DFT results

r2SCAN+rVV10 predicts that a short-circuited Mo(110)/wurtzite Al0.67Sc0.33N(0001)/Mo(110) capacitor (8 cation planes thick, ordered alloy with zigzag chains of the rarer cation, bcc Mo strained to fit the film, single domain, with Mg in place of all the outermost cations at its top interface, polarized away from the top interface, at the interface that the polarization points toward) (remark: not checked against measurements) has a number of contacts per unit area between film Al and electrode Mo atoms of 19.3 per nm², a minimum distance between Al in the film and Mo in the electrode of 2.76 Å, an average Al–Mo contact length (Al in the film, Mo in the electrode) of 2.98 Å, a number of contacts per unit area between film Sc and electrode Mo atoms of 15.7 per nm², a minimum distance between Sc in the film and Mo in the electrode of 2.77 Å and an average Sc–Mo contact length (Sc in the film, Mo in the electrode) of 3.43 Å.